Task: estimate the HSE06 result for MgHg₄Se₂Te₃ [I4̄m2, tetragonal].
Answer: energy of formation -0.50 eV per atom

Q: What does M11 give for Cs₂HfCl₄Br₂ [C2/m, monoclinic] (+3% (100) biaxial strain, out-of-plane dimension fixed)?
A: The calculated smallest direct gap is 10.25 eV.

Q: What does r2SCAN+D3(BJ)-ATM give for KGaO₂ (potassium metagallate) [P6₃/mmc, hexagonal] (remark: doubtful)?
A: The hole mass (harmonic mean over directions) is 1.539 m_e.

Q: What does HSE06 give for SrB₂SiO₆ [R3̄, rhombohedral]?
A: The energy of formation is -2.78 eV per atom.

Q: What does GGA-PBEsol give for Ta4AlGe [I422]?
A: The bulk modulus is 204 GPa.

Q: What does GGA-PBEsol give for Fe5Co [Cmmm] (on the lattice of Fe5Ir)?
A: The net moment is 2.37 μB per atom.

Task: estimate the rVV10 result for TiSn₂Se₆ [P3̄1m, trigonal].
Answer: density of states within about 0.2 eV of the Fermi level 0.530 states/eV per atom, shear modulus (Hill average) 14.76 GPa, Young's modulus (Hill average) 39.22 GPa, elastic constant C11 84.18 GPa, elastic constant C12 31.70 GPa and elastic constant C13 23.52 GPa

Task: estimate the DD-RSH-CAM result for MgBe₂F₆ [P3̄1m, trigonal].
Answer: calculated band gap 15.53 eV

Task: estimate the HSE12s result for 1T-vanadium ditelluride (-4.5% (0001) biaxial strain, out-of-plane dimension fixed).
Answer: net moment 0.56 μB per atom

Q: What does r²SCAN give for VPd₂Ag [P4/mmm, tetragonal]?
A: The density of states within about 0.2 eV of the Fermi level is 0.905 states/eV per atom, the mean Fermi velocity is 3.410 10⁵ m/s, the shear modulus (Hill average) is 57.60 GPa, the Young's modulus (Hill average) is 154.6 GPa, the elastic constant C11 is 274.7 GPa and the elastic constant C12 is 91.98 GPa.

Task: estimate the B3PW91 result for MnSe (manganese selenide) [Cmc2₁, orthorhombic].
Answer: calculated band gap 3.64 eV
As measured, MnSe (NaCl type, Fm-3m) has a band gap of 2.5 eV.

Q: What does BEEF-vdW give for K₂AlInTe₄ [I4̄2m, tetragonal]?
A: The elastic Debye temperature is 160.9 K.

Q: What does r²SCAN give for Au2CdGeS3Te [Cm]?
A: The highest zone-centre vibration of the computed cell is 366.7 cm⁻¹.

Task: estimate the r2SCAN+SOC result for ordered Zr₀.₇₅Hf₀.₂₅Zn [P4/mmm, tetragonal].
Answer: volume 18.2 Å³ per atom

Task: estimate the r²SCAN result for AuGeAs [R3m, rhombohedral].
Answer: hole mass (harmonic mean over directions) 0.215 m_e

Q: What does HSE06 give for Ti₆Al₃CN₂ [C2/m, monoclinic]?
A: The calculated band gap is 0.00 eV.